DFT results

1. Co at the fcc Cu Σ9 (114)[1-10] symmetric tilt GB, area per solute atom of 1.08 nm²: DFT (PBEsol) (remark: the same calculation in r2SCAN missed its lab check) ΔE_seg for the most stable segregation site, bulk Cu substitutional reference (negative = attractive) 0.09 eV
2. one Cl atom replacing one O atom in a-InGaZnO4 at a reduced density of 5.53 g/cm³, n-type limit (EF at the CBM), references ½Cl2 and ½O2: HSE06 hybrid DFT (remark: a learned potential made the glass; not checked against measurements) SD of E_form over sites (charge state +1) 0.55 eV
3. dried a-SiO2 with strained, exposed Si sites and 1.4 free OH/nm², PH3 adsorbed, 1.45 nm² supercell: rev-vdW-DF2//r2SCAN+rVV10 (remark: not checked against measurements; one patch of a glass that a learned potential made; the slab has a lower form) adsorption energy of the intact molecule, negative when bound -0.61 eV
4. Ir(CH2CCH2)(CO)3 on the silicon-terminated IrSi(011) surface, Miller index referred to axes b < a < c: RPBE//rev-vdW-DF2 (remark: the same calculation in rev-vdW-DF2 missed its lab check) E_f (vs. Ir(s), CH4(g), H2O(g), H2(g)) 9.04 eV
5. a free-standing (001) film of 6 cation layers cut from tetragonal (P42/nmc) ZrO2, indexed on a 3.6 × 3.6 × 5.2 Å cell, with 2 × (O replaced by NH) on each face per 26 Å² cell: r2SCAN+rVV10 (remark: not checked against measurements) surface energy per unit area (mean of both faces, relative to the crystal and free NH3 and H2O at 0 K) 3.07 J/m², energy with respect to the bulk monoclinic (P21/c) phase and isolated NH3 and H2O molecules at 0 K 886.5 meV per cation, parent bulk phase energy with the monoclinic (P21/c) bulk set to zero 60.9 meV per cation, E(products) − E(reactants) per O replaced by NH when the bare slab reacts with NH3 and liberates H2O 1.147 eV
6. regular silicon-silicon bond near the interface of SiO2 with (001) silicon (structural model 3), 1.6 Å into the Si from interface 1, total charge +1, reaction: Si-H-Si → Si-Si + H on a nearby anion: r2SCAN meta-GGA (remark: one path at one site in one model; not checked against measurements) ΔE‡ (forward) 1.42 eV
7. Zn-Si codoped zincblende GaN with 16.7% and 16.7% of the cations replaced, respectively, fully relaxed Ga32Zn8Si8N48 supercell, one special quasi-random structure: DFT (PBEsol) (remark: not checked against measurements) E − Ewz -17.9 meV per formula unit
8. gas-phase reaction InH2(NMe2) → InH2 + NMe2: ωB97M(2)//PBE0-D3(BJ) (remark: not checked against measurements) reaction enthalpy for bond cleavage at 298 K 276.0 kJ/mol
9. bixbyite In2O3 (space group Ia-3, cubic), F–N defect pair (F_O–N_O), charge 0, atom: F with 4 In at 2.24 to 2.53 Å, 4 O at 2.68 to 2.87 Å and 1 N at 2.88 Å, part of the defect: r2SCAN ΔSCF (remark: such values missed their lab check, which had only other elements) F 1s core-level binding energy shift relative to substitutional F on the O site in charge state +1 -0.62 eV, initial-state component of the F 1s XPS chemical shift, referenced to fluorine substituting for oxygen in the +1 charge state -0.60 eV, final-state screening term in ΔEB(F 1s) relative to F_O(q = +1) -0.02 eV
10. Si2 Ti1 (space group Cmcm, orthorhombic), Cl dopant on a Si site, Si site, Wyckoff 4c, nearest neighbor Si, dNN = 2.51 Å: LAK + defect scattering theory (remark: not checked against measurements) orientationally averaged specific residual resistivity (dilute limit) 51.8 μΩ cm per at.%
11. m-HfO2, Na dopant on a Hf site, charge state -3, free-carrier scattering neglected, directionally averaged: r2SCAN + T-matrix and Boltzmann transport (remark: this method missed its lab check on dopants that give free carriers; the defect's scattering is probably a little low; the host's anharmonic force constants fit less well than usual) phonon thermal conductivity at 300 K and a defect density of 1 × 10¹⁷ cm⁻³ 13.0 W/(m·K), phonon heat conductivity for 1 × 10¹⁸ defects per cubic centimetre at 300 K 13.0 W/(m·K), κL at 300 K with 1 × 10¹⁹ defects/cm³ 12.7 W/(m·K), κ_latt(300 K) at a defect concentration of 1×10²⁰ cm⁻³ 10.3 W/(m·K), κL at 300 K with 1 × 10²¹ defects/cm³ 5.26 W/(m·K)
12. wurtzite GaN, Fe–H defect pair (Fe_Ga–H_i), charge 0, spin 2, about Cs symmetry, nucleus: H with 1 N at 1.02 Å and 1 Fe at 1.87 Å, part of the defect, 1.87 Å from the atom with the most spin: HSE06 hybrid DFT isotropic ¹H HFCC a_iso 0.28 MHz, electron–nuclear dipolar coupling A_dip of ¹H (A∥ = A_iso + 2A_dip) 9.53 MHz, atomic spin population (Voronoi partitioning) 0.009 electrons, PAW-sphere p spin population of the atom -0.003 electrons
13. Co + Pt system (two neutral atoms in free space), collision: head-on, energy: CM frame, electronic state: lowest found: scalar-relativistic CCSD(T) (remark: not checked against measurements; lacks spin-orbit coupling, which matters here; less sure, as one determinant describes the pair poorly) minimum interatomic separation R_min in a collision at 1 eV 1.763 Å, minimum interatomic separation R_min in a collision at 3 eV 1.682 Å, minimum interatomic separation R_min in a collision at 10 eV 1.527 Å
14. aqueous etch step in which water, assisted by NH3, cleaves the Si-Si bond of the Si cluster model Si(SiH3)F2-SiH3, 3 additional explicit water molecules, 1 M etchant, associative mechanism: ωB97M-V/C-PCM//B3LYP-D4 (remark: this method missed its lab check; the change with temperature is unreliable) log10 of the pseudo-first-order Eyring rate constant per bond in s⁻¹ at 80 °C and 1 mol/L etchant 5.4
15. NH3 adsorbed on bare θ-TaN(0001), ending in Ta, 1.12 intact molecules per nm²: rev-vdW-DF2 (remark: the same calculation in r2SCAN+rVV10 missed its lab check; the surface is metastable, as it has a lower form) Ead (negative values indicate attraction to the surface) -1.23 eV
16. N on O's site in amorphous In-Ga-Zn oxide (In:Ga:Zn = 3:1:2), at an O site originally bonded to In at 2.08 Å, In at 2.09 Å, In at 2.12 Å: HSE06 (relaxed in HSE06) (remark: a learned potential made the glass; not checked against measurements, and a related check on crystals missed; one site in one model) effective correlation energy U 0.65 eV
17. intermediate in the aqueous oxidation of the Si-C bond of Si(OSiH3)3-CH3 (a cluster model of a low-k organosilicate) by H2O2, 3 further explicit waters, etchant at 1 mol/L, multistep oxidation; at this point: adduct: ωB97M-V/SMD//B3LYP-D4 Wiberg bond order (WBO) of the silicon–carbon bond to the leaving group 0.78, IAO atomic charge at the Si centre 1.75 e, charge of the departing C atom in the intrinsic atomic orbital basis -0.90 e
18. pristine W(110), reaction [C6H17NSi2]H* + Hf(NMe2)4 → [C6H17NSi2]Hf(NMe2)3* + HNMe2 (Hf(NMe2)4 = tetrakis(dimethylamido)hafnium) at a full inhibitor layer of hexamethyldisilazane (bound by SiMe3(NHSiMe3) → Si2C6H18N* + ½ H2; 2.0 per nm²), A = 1.48 nm², P = 10 Pa: transition-state theory on r2SCAN+rVV10 (remark: not checked against measurements; with estimated vibrations) Arrhenius parameter Ea for the rate constant from the adsorbed state at 250 °C 0.60 eV, log10 A (s⁻¹), reaction from the adsorbed state, 250 °C 8.5, log10 k_fwd (k_fwd in s⁻¹, adsorbed reactant) at 250 °C 2.8, log10 of the rate constant of the reverse reaction in s⁻¹ at 250 °C 4.7, log10 of the reaction probability per surface collision at 250 °C -11.0
19. Hf1 O4 Si1 (space group I41/amd, tetragonal), N dopant on an O site, charge 0, spin 1/2, about Cs symmetry, nucleus: N with 1 Si at 1.71 Å and 2 Hf at 2.16 to 2.27 Å, part of the defect and with the most spin: DD-PBE0 on HSE06 geometries ¹⁴N Fermi contact hyperfine constant 21.8 MHz, ¹⁴N anisotropic hyperfine constant b (A∥ = a + 2b) 38.7 MHz, ¹⁴N nuclear quadrupole coupling constant 6.08 MHz, atomic spin population (Voronoi partitioning) 0.869 electrons
20. amorphous Al2O3 with 7.2 OH/nm², reaction C4H7O2* + H* → nPrCOOH at a full inhibitor layer of butanoic acid (bound by nPrCOOH + OH* → C4H7O2* + H2O; 4.5 per nm²), 1.11 nm² supercell: rev-vdW-DF2//r2SCAN+rVV10 (remark: r2SCAN+rVV10 missed its lab check on layers' densities and losses; one patch of a glass that a learned potential made; other bonds change too; the slab has a lower form) ΔE_rxn to the separated products 2.35 eV, product desorption energy 1.39 eV
21. (Al, F) co-doped rutile TiO2 with 1 Al replacing Ti and 1 F replacing O in 8 formula units, most stable structure found, P1 symmetry, monodomain (101) film epitaxially constrained to MoO2, axes referred to ideal rutile, evaluated at fixed strain and 0 K: DFT-LDA (remark: the same calculation in r2SCAN+rVV10 missed its lab check; a very soft mode makes the permittivity uncertain normal to the film; functionals disagree on how polar it is; for one orientation of the dopants; the cell is polar, so this may be a frozen ferroelectric's response; undoped rutile TiO2 comes out much too soft) lowest eigenvalue of ε(0) 74.8, median eigenvalue of the static permittivity tensor εs 355, maximum principal static relative permittivity 425
22. Si (space group Fd-3m, cubic), silicon recoil atom, struck atom bonded to 4 Si, 22.6 eV transferred, single event, 144 atoms per cell, 0 K, initial momentum along [-1 0.19 0], 47° off the direction to a bonded atom, Si lying 4.3 Å downrange at a lateral offset of 1.5 Å: HSE06 on r2SCAN geometries (remark: not checked against measurements) highest potential energy of any trajectory frame, referenced to the ideal crystal 20.61 eV
23. gas-phase insertion pathway from VOCl3 + SiH2 to VO(SiH2Cl)Cl2: CCSD(T)//ωB97X-D3(BJ) (remark: the same calculation in ωB97M-V missed its lab check on transition metals' reaction enthalpies; a species has a lower, rearranged form) reaction enthalpy ΔHr (298 K) -217.1 kJ/mol
24. the gas-phase silylation NbCl5 + SiHCl3 → Nb(SiCl3)Cl4 + HCl: transition-state theory with Eckart tunneling on PW6B95-D3(BJ)//ωB97X-D3(BJ) (remark: not checked against measurements) log₁₀ of the second-order rate constant (cm³ molecule⁻¹ s⁻¹) in the infinite-pressure limit at 100 °C -31.8, log₁₀ of the second-order rate constant (cm³ molecule⁻¹ s⁻¹) in the infinite-pressure limit at 200 °C -28.3, log₁₀ of the second-order rate constant (cm³ molecule⁻¹ s⁻¹) in the infinite-pressure limit at 300 °C -26.0, log₁₀ of the second-order rate constant (cm³ molecule⁻¹ s⁻¹) in the infinite-pressure limit at 400 °C -24.3
25. Cl-atom loss on electron ionization of gaseous MoF4Cl2 (products: MoF4Cl⁺ + Cl + 2 e⁻): CCSD(T)//ωB97X-D3(BJ) (remark: not checked against measurements; some of this molecule's thresholds have a large triples correction) minimum energy thermochemically required for the reaction at 0 K 11.55 eV
26. (0001) face of beta-Si3N4 carrying 6.0 NH2 and 6.0 NH groups per square nanometer, etch step (*N)2GeF2 + HF(g) + H2O(g) → (*N)GeF3···*NH + H2O(g) (HF adding across the Ge-N back bond, with H2O as the proton's relay; once the site has reacted with 1 HF; Ge in place of the reacting Si atom; the site also has a dative bond to *NH2), 1.50 nm² surface cell: transition-state theory on RPBE//r2SCAN+rVV10 (remark: r2SCAN+rVV10 missed its lab check on barriers; a lower adsorbed state, with the proton already passed, may exist) log₁₀[k(25 °C)/s⁻¹] for reaction from the adsorbed complex -6.1, log₁₀[k(250 °C)/s⁻¹] for reaction from the adsorbed complex 1.2, log₁₀[k(600 °C)/s⁻¹] for reaction from the adsorbed complex 5.1
27. fcc Rh(111)/Os2Al3-type Ru2Al3(110) interface, layers listed bottom to top, 15:3 commensurate supercell, up to 1.5% strain, close-packed directions misaligned by 25° between successive crystals: PBEsol + Landauer transport (remark: the same calculation in r2SCAN missed its lab check on sharp joins of pure metals; an idealized interface) Sharvin-corrected specific resistance 1.84 fΩ m², mean reflection coefficient for electrons arriving from the bottom Rh layer 85.0 %, average reflection probability of electrons arriving from the overlying Ru2Al3 36.7 %, Landauer G/A 0.3306 ×10¹⁵ S/m²
28. gas-phase reaction cyclo[CH(CH3)CH2CH2CH2CH2CH2] → cyclo[CH(CH3)CH2CH2CHCHCH2] + H2: RPBE//PBE0-D3(BJ) (remark: not checked against measurements) heat of reaction, ΔH, at 298 K 97.3 kJ/mol
29. activated complex in the gas-phase reaction between HN(CH3)2 and cyclic NHSiH2NHSiH2 yielding CH3N(CH3)SiH2NHSiH2NH2, singlet path; second reactant: a molecular model of a silazane ring of two Si; surface modeled: silicon nitride: ωB97X-D3(BJ) imaginary frequency magnitude 521 cm⁻¹, Σq_Hirshfeld (atoms of reactant 1) 0.29 e
30. SiMe2Cl2 adsorbed on bare Ru(0001), coverage 0.99 per nm², reacted: split into SiC2H6Cl (on Ru) and Cl (on Ru), 1 Si-Cl bond opened: vdW-DF2 (remark: the same calculation in r2SCAN+rVV10 missed its lab check; other products may be lower) reaction energy for chemisorption from the gas, with reaction at the surface (negative = exothermic) -1.53 eV
31. the gas-phase dissociative ionization e⁻ + AlH2(SH) → AlH(SH) + H⁺ + 2 e⁻: PBE0-D3(BJ)//ωB97X-D3(BJ) (remark: not checked against measurements) minimum energy thermochemically required for the reaction at 0 K 16.98 eV
32. 4H-SiC, interstitial P atom, 4H polytype, +1 charge state, defect concentration 1×10²⁰ cm⁻³, free-carrier scattering neglected: r2SCAN + T-matrix and Boltzmann transport (remark: this method missed its lab check on dopants that give free carriers; the defect's scattering is probably a little low) ⟨τph-def⁻¹⟩ at 2 THz 1.0 ns⁻¹, ⟨τph-def⁻¹⟩ at 3 THz 7.6 ns⁻¹, ⟨τph-def⁻¹⟩ at 4 THz 46 ns⁻¹, ⟨τph-def⁻¹⟩ at 6 THz 240 ns⁻¹, ⟨τph-def⁻¹⟩ at 8 THz 190 ns⁻¹, ⟨τph-def⁻¹⟩ at 12 THz 140 ns⁻¹